DFT (r2SCAN) gives Zr substituting for Hf in MgHf2Ga9 (P4/mmm) (1 in 8) an energy of substitution of -0.46 eV.
HLE17 gives LiLa2FeO6 (R-3) (remark: not the ground state) a maximum local spin moment of 2.684 μB.
DFT (r2SCAN) gives YMoN3(010) surface (P2_1/m) (t_film = 5.4 Å) a conduction band minimum below the vacuum level of 2.93 eV.
mTASK gives a W dopant on a La site in rhombohedral LaGaO3 (substituted fraction x = 1/6) a total spin magnetic moment of the cell of 3 μB and a maximum local spin moment of 2.423 μB.
HSEsol predicts that MgAs2O6(11-20) surface (P-31m) (t_film = 9.6 Å) has a theoretical band gap Eg of 4.03 eV.
v2-sregTM gives an I dopant on a Se site in Ni5InSe (P4/mmm) (substituted fraction x = 1/4) a DOS within ~0.4 eV of EF of 0.667 states/eV per atom.
DFT (r2SCAN) gives a neutral Cr antisite on the Te site (next to 3 Cr and 1 In) in InCr3VTe8 (R3m) (26-atom supercell, elemental reference states) a formation energy E_f of 2.74 eV.
DFT-PBEsol predicts that a Ge dopant on a Ga site (site 2 of 2) in ordered Ga0.5Al0.5Sb (R3m) (substituted fraction x = 1/8) has a theoretical occupied-unoccupied gap of 0.000 eV.
PET-OMat-S (machine-learned potential) predicts that CaTi2InGa3 (Fmm2) has a formation enthalpy of -0.38 eV/atom.
DFT (r2SCAN) predicts that the (11-20) surface of Zr4GeC2As (P-6m2) (8.4 Å film) has an E_vac − EF of 3.49 eV.
DFT-PBEsol predicts that a neutral I antisite on the Br site in Rb2TiBrI5 (I4mm) (36-atom supercell, elemental reference states) has a formation energy E_f of 0.51 eV.
HISS predicts that ZnGeSbP (I2_12_12_1) (remark: doubtful) has a conduction-band effective mass of 0.20 mₑ.
DFT (LDA) predicts that Ti3MoCo2Ge3 (Amm2) has a DOS within ~0.4 eV of EF of 0.639 states/eV per atom.
DFT (r2SCAN) predicts that In substituting for Ge in GeSi7 (Pmn21) (1 in 4) has an a-axis length of 3.855 Å, a unit cell dimension b of 15.58 Å, a c-axis lattice parameter of 5.515 Å, an average distance from the dopant site to its 4 nearest neighbors of 2.553 Å and a relative change in volume per atom of 1.503 %.
hybrid DFT (HSE06) predicts that Bi3InS6(010) surface (P2_1/m) (t_film = 4.0 Å) has a theoretical band gap Eg of 2.18 eV.
PET-OMat-S (machine-learned potential) gives Zr2ZnN (R-3m) (remark: without LO-TO splitting) a highest phonon wavenumber at q = 0 (without LO–TO splitting) of 506 cm-1.